First-principles data

MgCuAl2 [Cmcm], neutral Mg-on-Cu antisite, 32-atom cell, from the pure elements; r2SCAN+rVV10 (remark: doubtful: it includes the strain energy of another functional's geometry); E_f 1.94 eV
molybdenum phosphide [P6₃/mmc, #194]; DFT-PBE; formation energy from the elements -0.63 eV per atom